Calculated properties

## Ti₅B₄C₃ in R-3m
r2SCAN results
resistivity at 300 K: 11.2 μΩ cm

## Er3MgHg4 in Im-3m
r2SCAN results
resistivity at 300 K: 31.7 μΩ cm

## CaNi₂Cu₂Al in Cmmm
r2SCAN results
resistivity at 300 K: 10.8 μΩ cm

## ScZr3C4 in Pm-3m
r2SCAN results
resistivity at 300 K: 8.5 μΩ cm